{"compound": "Pb₃Ti₂SnO₉", "space_group": "Pm", "system": "+1.5% biaxial strain in the (001) plane", "method": "PBEsol", "remark": "doubtful", "electron effective mass [m_0]": 3.73}
{"compound": "WMoO₆", "system": "2D sheet, +1.5% uniaxial strain along a shortest lattice vector, other dimensions held", "method": "PBE", "electron effective mass [m_0]": 0.54}
{"compound": "BaAl2ZrO6", "space_group": "P4/mmm", "method": "PBEsol", "electron effective mass [m_0]": 0.60}
{"compound": "Y₂ScInN₄", "space_group": "R3m", "system": "-1.5% biaxial strain in the (0001) plane", "method": "vdW-DF-C09", "electron effective mass [m_0]": 0.34}
{"compound": "Al2PAs", "space_group": "P3m1", "system": "+2% uniaxial strain along [0001]", "method": "LDA", "electron effective mass [m_0]": 0.32}
{"compound": "LaCo₃B₄O₁₂", "space_group": "R32", "system": "+3% biaxial strain in the (0001) plane", "method": "LDA+U", "electron effective mass [m_0]": 2.22}
{"compound": "Mo2SeS3", "system": "sheet, -0.8% uniaxial strain along a shortest lattice vector", "method": "PBEsol", "electron effective mass [m_0]": 0.57}
{"compound": "low kalsilite (KAlSiO₄)", "method": "PBEsol", "electron effective mass [m_0]": 0.48}
{"compound": "Cd₄SSe₂Te", "space_group": "Pm", "system": "+2% biaxial strain in the (001) plane", "method": "SCAN", "electron effective mass [m_0]": 0.09}
{"compound": "GeSiN2O", "space_group": "P21", "system": "+0.75% biaxial strain in the (100) plane", "method": "PBE", "electron effective mass [m_0]": 0.42}
{"compound": "Ga₈P₇Sb", "space_group": "Cm", "system": "+1.5% uniaxial strain along [010]", "method": "PBE", "electron effective mass [m_0]": 0.15}
{"compound": "GeSi₇", "space_group": "R3m", "system": "+3% uniaxial strain along [0001]", "method": "LAK", "electron effective mass [m_0]": 0.30}
{"compound": "MgCdZnO₃", "space_group": "P3m1", "method": "PBE+D3(BJ)", "electron effective mass [m_0]": 0.19}
{"compound": "NbCl₅", "space_group": "I4/m", "method": "optB88-vdW", "electron effective mass [m_0]": 1.32}
{"compound": "H2YGaO4", "space_group": "Pm", "method": "GLLB-SC", "electron effective mass [m_0]": 0.43}
{"compound": "CaTi₂GeO₆", "space_group": "Fm-3m", "system": "at 9 GPa", "method": "LDA", "electron effective mass [m_0]": 0.53}
{"compound": "In2GaAlO6", "space_group": "R3", "method": "optB88-vdW", "electron effective mass [m_0]": 0.23}
{"compound": "BaSr2P2O8", "space_group": "R-3m", "system": "+4.5% biaxial strain in the (0001) plane", "method": "PBE", "electron effective mass [m_0]": 0.42}
{"compound": "CdZnF₄", "system": "2D sheet, +3.6% uniaxial strain along a shortest lattice vector, other dimensions held", "method": "PBE+SOC", "electron effective mass [m_0]": 0.55}
{"compound": "Al₆P₅As", "space_group": "P3m1", "method": "PBE", "electron effective mass [m_0]": 0.35}
{"compound": "InGa₃Al₂N₆", "space_group": "P3m1", "system": "-1% biaxial strain in the (11-20) plane", "method": "PBEsol", "electron effective mass [m_0]": 0.21}
{"compound": "Sn₃SiO₈", "space_group": "Pmmm", "system": "+1% biaxial strain in the (010) plane", "method": "r2SCAN+rVV10", "electron effective mass [m_0]": 0.21}
{"compound": "Cu2Se", "space_group": "Pn-3m", "system": "at 3 GPa", "method": "PBEsol+D3", "electron effective mass [m_0]": 0.23}
{"compound": "Ba2TiZrO6", "space_group": "P4/mmm", "system": "+2% uniaxial strain along [100], other dimensions held", "method": "PBEsol", "electron effective mass [m_0]": 0.60}